ZnTiHfN (P6₃mc, #186) / r²SCAN, for the best-conducting or the mean polarisation (remark: above a zero of ε1 at 0.69 eV that is too damped to count) / energy of the first plasmon for the polarisation of highest conductivity or averaged over polarisations: 6.78 eV
In₃Sc₇ (Immm, #71) / r²SCAN+rVV10, for the best-conducting or the mean polarisation (remark: above a zero of ε1 at 0.71 eV that is too damped to count) / energy of the first plasmon for the polarisation of highest conductivity or averaged over polarisations: 13.11 eV
Nb₇BaO₉ (P4/mmm, #123) / r²SCAN, for the best-conducting or the mean polarisation (remark: above a zero of ε1 at 0.63 eV that is too damped to count) / energy of the first plasmon for the polarisation of highest conductivity or averaged over polarisations: 13.33 eV
InCa₃Li (Cmcm, #63) / r²SCAN, for the best-conducting or the mean polarisation (remark: above a zero of ε1 at 0.38 eV that is too damped to count) / energy of the first plasmon for the polarisation of highest conductivity or averaged over polarisations: 9.58 eV
Cd₂Ca₅ (Ibam, #72) / r²SCAN, for the best-conducting or the mean polarisation (remark: above a zero of ε1 at 3.61 eV that is too damped to count) / energy of the first plasmon for the polarisation of highest conductivity or averaged over polarisations: 8.57 eV
Zr₃O (R32, #155) / r²SCAN, for the best-conducting or the mean polarisation (remark: above a zero of ε1 at 0.27 eV that is too damped to count) / energy of the first plasmon for the polarisation of highest conductivity or averaged over polarisations: 14.81 eV
BiY₂O₂ (I4/mmm, #139) / r²SCAN+rVV10, for the best-conducting or the mean polarisation / energy of the first plasmon for the polarisation of highest conductivity or averaged over polarisations: 2.32 eV
Zr2Ti2N3 (C2/m) / r²SCAN, for the best-conducting or the mean polarisation (remark: above a zero of ε1 at 1.21 eV that is too damped to count) / energy of the first plasmon for the polarisation of highest conductivity or averaged over polarisations: 15.14 eV
cubic antiperovskite AuCa₃N / r²SCAN, for the best-conducting or the mean polarisation (remark: above a zero of ε1 at 1.94 eV that is too damped to count) / energy of the first plasmon for the polarisation of highest conductivity or averaged over polarisations: 6.78 eV
SnNi₂Tm₆ (Immm, #71), wavelength: 430, thickness: 10 / r²SCAN, for the best-conducting or the mean polarisation (remark: above a zero of ε1 at 0.63 eV that is too damped to count) / energy of the first plasmon for the polarisation of highest conductivity or averaged over polarisations: 13.73 eV
Ta₃ZrN₄ (Pm3̄m, #221), wavelength: 633, thickness: 10 / PBEsol, for the best-conducting or the mean polarisation (remark: above a zero of ε1 at 3.98 eV that is too damped to count) / energy of the first plasmon for the polarisation of highest conductivity or averaged over polarisations: 18.78 eV
Pd₂NiCa₂ (Immm, #71) / r²SCAN, for the best-conducting or the mean polarisation / energy of the first plasmon for the polarisation of highest conductivity or averaged over polarisations: 8.08 eV
NiAs-type ScTe / r²SCAN+rVV10, for the best-conducting or the mean polarisation (remark: above a zero of ε1 at 2.02 eV that is too damped to count) / energy of the first plasmon for the polarisation of highest conductivity or averaged over polarisations: 7.66 eV
TcSc (Pmma, #51) / r²SCAN, for the best-conducting or the mean polarisation (remark: above a zero of ε1 at 2.11 eV that is too damped to count) / energy of the first plasmon for the polarisation of highest conductivity or averaged over polarisations: 10.80 eV
Ru₆ScP₄ (P6̄m2, #187), wavelength: 633, thickness: 10 / r²SCAN, for the best-conducting or the mean polarisation (remark: above a zero of ε1 at 0.79 eV that is too damped to count) / energy of the first plasmon for the polarisation of highest conductivity or averaged over polarisations: 9.66 eV
SnIrLa₃ (Pnma, #62) / r²SCAN, for the best-conducting or the mean polarisation (remark: above a zero of ε1 at 0.17 eV that is too damped to count) / energy of the first plasmon for the polarisation of highest conductivity or averaged over polarisations: 12.14 eV
Sc₁₁Se₁₂ (Cmmm, #65) / r²SCAN, for the best-conducting or the mean polarisation / energy of the first plasmon for the polarisation of highest conductivity or averaged over polarisations: 2.14 eV
Co₃Fe₁₃ (P4/mmm, #123) / r²SCAN, for the best-conducting or the mean polarisation (remark: above a zero of ε1 at 2.09 eV that is too damped to count) / energy of the first plasmon for the polarisation of highest conductivity or averaged over polarisations: 7.06 eV
Sc3Sb2Se (Immm), wavelength: 555, thickness: 200 / PBEsol, for the best-conducting or the mean polarisation (remark: above a zero of ε1 at 0.92 eV that is too damped to count) / energy of the first plasmon for the polarisation of highest conductivity or averaged over polarisations: 16.32 eV
KNb5Te8 (C2/m) / r²SCAN+rVV10, for the best-conducting or the mean polarisation (remark: above a zero of ε1 at 0.50 eV that is too damped to count) / energy of the first plasmon for the polarisation of highest conductivity or averaged over polarisations: 17.50 eV
Sb₄PSe₇ (P3̄m1, #164) / r²SCAN, for the best-conducting or the mean polarisation (remark: above a zero of ε1 at 0.36 eV that is too damped to count) / energy of the first plasmon for the polarisation of highest conductivity or averaged over polarisations: 18.23 eV
HfSb2 (P4/nmm) / r²SCAN, for the best-conducting or the mean polarisation (remark: above a zero of ε1 at 1.07 eV that is too damped to count) / energy of the first plasmon for the polarisation of highest conductivity or averaged over polarisations: 16.85 eV
ThPd5Ag2 (I4/mmm) / r²SCAN, for the best-conducting or the mean polarisation (remark: above a zero of ε1 at 0.43 eV that is too damped to count) / energy of the first plasmon for the polarisation of highest conductivity or averaged over polarisations: 9.65 eV
AgTe₃ (Im3̄m, #229) / r²SCAN+rVV10, for the best-conducting or the mean polarisation / energy of the first plasmon for the polarisation of highest conductivity or averaged over polarisations: 2.89 eV